Computed values

Task: estimate the r2SCAN+D4 result for Hf4TiPo2 [I4/mmm].
Answer: energy of formation -0.29 eV/atom

Task: estimate the r2SCAN meta-GGA result for orthorhombic Ga₂S₃ [Cmc2₁].
Answer: energy of formation -0.80 eV/atom
When Ga2S3 (Cc) is measured, the formation enthalpy is -122.8 kcal/mol, or -1.065 eV/atom (298 K).

Q: What does r2SCAN meta-GGA give for hexagonal Cu₃Nb₇O₁₉ [P6₃/m]?
A: The energy of formation is -2.49 eV/atom.

Q: What does r2SCAN meta-GGA give for the (01-12) facet of rhombohedral IrAg₁₂Au₇Zn₈ [R3m]?
A: The surface energy is 0.91 J/m2.

Task: estimate the r2SCAN meta-GGA result for orthorhombic Th₇Co₄Ge₂Si₇ [Cmmm].
Answer: energy of formation -0.73 eV/atom

Q: What does r2SCAN meta-GGA give for the (12-30) facet of hexagonal Cu₆As [P6₃/m]?
A: The surface energy is 1.06 J/m2.

Q: What does r2SCAN+U give for rhombohedral Co₂Ti₃O₈ [R-3m]?
A: The bulk modulus is 152 GPa.

Task: estimate the r2SCAN meta-GGA result for the (101) facet of orthorhombic BaCu₂O₄ [Imma].
Answer: semilocal ionisation energy 6.03 eV and semilocal electron affinity 4.79 eV

Q: What does r2SCAN meta-GGA give for trigonal Ca₂Al₂Ge₂Te [P3m1]?
A: The bulk modulus is 55 GPa.

Q: What does r2SCAN meta-GGA give for hexagonal Ca₃AlP₃ [P6₃/m]?
A: The net moment is 0.00 μB/atom.

Q: What does r2SCAN meta-GGA give for orthorhombic Ti₂BiN [Cmcm]?
A: The volume is 17.6 Å³/atom.

Task: estimate the r2SCAN meta-GGA result for monoclinic Na₃LiZr₂O₆ [C2/m].
Answer: net moment 0.00 μB/atom

Task: estimate the r2SCAN+rVV10 result for trigonal Cd₃TeSe₂ [P3m1].
Answer: volume 30.4 Å³/atom

Q: What does r2SCAN meta-GGA give for orthorhombic Ta₂BN [Cmcm]?
A: The net moment is 0.00 μB/atom.

Task: estimate the DD-RSH-CAM with spin-orbit coupling result for CuMgBeAlS4 [Pc].
Answer: computed band gap 5.03 eV

Task: estimate the r2SCAN meta-GGA result for the (100) facet of iridarsenite (IrAs₂) [P2₁/c].
Answer: ionization energy 5.29 eV